DFT results

tetragonal BaAl4 (No. 139), 6 GPa; optB88-vdW; lowest ω_opt(Γ) (< 0 if imaginary) 72.36 cm^-1